ordered Ga0.875Al0.125P0.375As0.625 (space group Cm) (+1.5% uniaxial strain parallel to [001]) was studied in GFN1-xTB (tight binding), where its strain energy equals 1.400 meV atom⁻¹ and its uniaxial stress (+ tensile, − compressive) equals 1.296 GPa.
GeSi3O8 (space group P3) (-4.5% uniaxial strain along [1-100], other dimensions held) was studied in PET-OMat-S (machine-learned potential), where its strain energy equals 3.753 meV atom⁻¹ and its uniaxial stress (+ tensile, − compressive) equals -2.580 GPa.
Ta2NbW3 intermetallic (space group Cmmm) (ε_biax = +2% in the (001) plane) was studied in PET-OMAD-S (machine-learned potential), where its strain energy equals 10.34 meV atom⁻¹ and its mean in-plane stress (negative in compression) equals 4.963 GPa.
ordered Si0.125Ge0.875 (space group Pmm2) (+0.75% [100]/[010] shear strain) was studied in Tersoff (force field), where its strain energy equals 0.180 meV atom⁻¹ and its τ_shear equals 0.343 GPa.
Be (space group P6_3/mmc) (ε_biax = +1.6% in the (0001) plane) was studied in PET-OMAD-S (machine-learned potential), where its strain energy equals 3.459 meV atom⁻¹ and its mean in-plane stress (negative in compression) equals 4.332 GPa.
Within DFT (PBE), hexagonal Li3P (+1% equibiaxial strain in (11-20), other strain components zero) is found to have a strain energy of 0.905 meV atom⁻¹ and a mean in-plane stress (negative in compression) of 1.001 GPa.
the titanium platinum silicide TiPtSi (space group Pnma) (ε_biax = -4.5% in the (001) plane) was studied in PET-MAD-S 1.6 (machine-learned potential), where its strain energy equals 59.01 meV atom⁻¹ and its mean in-plane stress (negative in compression) equals -14.90 GPa.
the indium aluminum nitride In5Al2N7 (space group C2) (ε_biax = +0.8% in the (001) plane) was studied in GFN1-xTB (tight binding), where its strain energy equals 0.789 meV atom⁻¹ and its mean in-plane stress (negative in compression) equals 0.987 GPa.
Within PET-OMat-S (machine-learned potential), MnNi3Al2 intermetallic (space group P4/mmm) (-2.25% uniaxial strain parallel to [100]) is found to have a strain energy of 0.740 meV atom⁻¹ and a uniaxial stress (+ tensile, − compressive) of -0.980 GPa.
the tungsten titanium oxide WTiO4 (space group Cmmm) (ε = +2.4% along [001], all other strain components zero) was studied in PET-OMat-S (machine-learned potential) (remark: doubtful: it relaxed to a cell whose proportions differ from the given one's by over 8%), where its strain energy equals 7.460 meV atom⁻¹ and its uniaxial stress (+ tensile, − compressive) equals 8.462 GPa.
Within PET-OMat-S (machine-learned potential), Cu2InAlO4 (space group P-6m2) (+2% uniaxial strain along [0001]) is found to have a strain energy of 5.184 meV atom⁻¹ and a uniaxial stress (+ tensile, − compressive) of 6.774 GPa.
Within LAK, Ge3Si5 (space group Amm2) (+4.5% biaxial strain in the (001) plane) is found to have a strain energy of 43.63 meV atom⁻¹ and a mean in-plane stress (negative in compression) of 6.725 GPa.
Within PET-OMAD-S (machine-learned potential), W2MoSi6 (space group Fmmm) (+0.8% uniaxial strain along [010]) is found to have a strain energy of 1.239 meV atom⁻¹ and a uniaxial stress (+ tensile, − compressive) of 3.646 GPa.
A sheet of indium gallium selenide In5GaSe6 (under an in-plane biaxial strain of +2.4%) was studied in DFT (PBE), where its strain energy equals 7.078 meV atom⁻¹ and its average in-plane stress (tensile positive) equals 1.454 N/m.
the yttrium scandium nitride YScN2 (space group P4/mmm) (+1.8% [001]/[110] shear strain) was studied in MACE-MPA-0 (machine-learned potential), where its strain energy equals 2.002 meV atom⁻¹ and its τ_shear equals 2.680 GPa.
the lanthanum bismuth oxide LaBi3O8 (space group Cm) (ε_biax = +1.5% in the (100) plane) was studied in DFT (r2SCAN), where its strain energy equals 3.997 meV atom⁻¹ and its mean in-plane stress (negative in compression) equals 2.992 GPa.
Within MACE-MPA-0 (machine-learned potential), Sr2RuNbO6 (space group I4/m) (+2.25% biaxial strain in the (001) plane) is found to have a strain energy of 8.638 meV atom⁻¹ and a mean in-plane stress (negative in compression) of 4.631 GPa.
Within MACE-MPA-0 (machine-learned potential), HfMn4Al8 (space group I4/mmm) (+2.25% shear strain between [110] and [001]) is found to have a strain energy of 1.505 meV atom⁻¹ and a τ_shear of 1.494 GPa.
Within DFT (PBEsol), Pb2ZrHfO6 (space group Pmm2) (+2% biaxial strain in the (001) plane) is found to have a strain energy of 8.483 meV atom⁻¹ and a mean in-plane stress (negative in compression) of 5.023 GPa.
Within rVV10, WMoO6 (space group Pm) (+2.4% uniaxial strain along [010], other dimensions held) is found to have a strain energy of 6.421 meV atom⁻¹ and a uniaxial stress (+ tensile, − compressive) of 6.590 GPa.
Within DFT (r2SCAN), KBSi2O6 (space group P212121) (+3% uniaxial strain along [001]) is found to have a strain energy of 5.089 meV atom⁻¹ and a uniaxial stress (+ tensile, − compressive) of 4.499 GPa.
Within MACE-MPA-0 (machine-learned potential), the tantalum niobium nitride TaNb2N3 (space group P-6m2) (+1% uniaxial strain parallel to [11-20]) is found to have a strain energy of 1.751 meV atom⁻¹ and a uniaxial stress (+ tensile, − compressive) of 5.115 GPa.
InGa4P3As2 (space group R3m) (+1% biaxial strain in the (10-10) plane) was studied in MACE-MPA-0+D3(BJ) (machine-learned potential), where its strain energy equals 1.945 meV atom⁻¹ and its mean in-plane stress (negative in compression) equals 1.378 GPa.
Within DFT (r2SCAN), the hafnium niobium oxide Hf3NbO8 (space group Pm-3m) (ε_biax = +1.5% in the (001) plane) is found to have a strain energy of 8.861 meV atom⁻¹ and a mean in-plane stress (negative in compression) of 9.281 GPa.
Within CHGNet 0.3.0 (machine-learned potential), Ti4AlN3 (space group P63/mmc) (+0.8% biaxial strain in the (0001) plane) is found to have a strain energy of 0.932 meV atom⁻¹ and a mean in-plane stress (negative in compression) of 1.558 GPa.
the hafnium molybdenum nitride HfMoN2 (space group P-6m2) (ε_biax = +1.2% in the (11-20) plane) was studied in PET-OMat-S (machine-learned potential), where its strain energy equals 5.402 meV atom⁻¹ and its mean in-plane stress (negative in compression) equals 6.468 GPa.
Within DFT (PBE), the tantalum oxide Ta2O5 (space group Cmmm) (ε = +3% along [001], all other strain components zero) (remark: doubtful) is found to have a strain energy of 24.40 meV atom⁻¹.
the titanium vanadium oxide TiVO4 (space group P-42_1m) (-3% uniaxial strain parallel to [001]) was studied in PET-OMat-S (machine-learned potential), where its strain energy equals 8.556 meV atom⁻¹ and its uniaxial stress (+ tensile, − compressive) equals -8.973 GPa.
Within PET-OMat-S (machine-learned potential), monoclinic HfO2 (space group P2_1/c) (ε_biax = +3% in the (001) plane) is found to have a strain energy of 24.73 meV atom⁻¹ and a mean in-plane stress (negative in compression) of 10.93 GPa.
ordered Sn0.25Ge0.75S0.5Se0.5 (space group Pm) (ε_biax = +0.8% in the (001) plane) was studied in optB88-vdW, where its strain energy equals 0.789 meV atom⁻¹ and its mean in-plane stress (negative in compression) equals 0.625 GPa.
Ni2AuSn intermetallic (space group Cmcm) (ε_biax = -2.4% in the (001) plane) was studied in DFT (PBEsol) (remark: doubtful), where its strain energy equals 13.57 meV atom⁻¹.
alpha-Si3N4 (space group P31c) (-2% uniaxial strain along [1-100]) was studied in GFN1-xTB (tight binding) (remark: doubtful: it includes the strain energy of another functional's geometry), where its strain energy equals 15.15 meV atom⁻¹.